Simulation summary

| formula | case | theory | remark | ΔE_rxn for the ligand-uptake step [eV] |
|---|---|---|---|---|
| fluorinated (-111) surface of monoclinic HfO2 with 18.3 F atoms per nm² | reaction HfCl* + F* + SiCl4(g) → HfCl2* + SiFCl3(g) at a top Hf atom (originally bonded to 6 F; already out on the surface, 6.3 Å from its lattice site), rebuilt surface, 1.31 nm² simulation cell | rev-vdW-DF2//r2SCAN+rVV10 | not checked against measurements; the surface has many rebuilt forms, and lower ones may exist; the surface is metastable, as it has a lower form | -0.22 |